{"formula": "CaF2", "sg": "Fm-3m", "case": "O on F's site next to O on F's site, in its lowest form at each charge", "xc": "DFT-HSE06", "remark": "the supercell may bias an open shell's anisotropy; not checked against measurements", "slope of the formation energy with tensile biaxial strain in the (001) plane (charge +2, Fermi level at the valence band top, minimum over orientations) [meV/%]": -128, "slope of the formation energy with tensile biaxial strain in the (001) plane (charge +2, Fermi level at the valence band top, maximum over orientations) [meV/%]": -121, "slope of the formation energy with tensile strain under uniaxial stress along [110] (charge +2, Fermi level at the valence band top, minimum over orientations) [meV/%]": -77, "slope of the formation energy with tensile strain under uniaxial stress along [110] (charge +2, Fermi level at the valence band top, maximum over orientations) [meV/%]": 11}
{"formula": "bixbyite indium sesquioxide", "sg": "Ia-3", "case": "Ga_In–Mo_In complex, lowest-energy structure taken separately for each charge", "xc": "DD-r2SCAN", "remark": "the supercell may bias an open shell's anisotropy; not checked against measurements", "slope of the formation energy with tensile biaxial strain in the (001) plane (charge +1, Fermi level at the valence band top, minimum over orientations) [meV/%]": 125, "slope of the formation energy with tensile biaxial strain in the (001) plane (charge +1, Fermi level at the valence band top, maximum over orientations) [meV/%]": 143, "slope of the formation energy with tensile strain under uniaxial stress along [110] (charge +1, Fermi level at the valence band top, minimum over orientations) [meV/%]": 33, "slope of the formation energy with tensile strain under uniaxial stress along [110] (charge +1, Fermi level at the valence band top, maximum over orientations) [meV/%]": 62}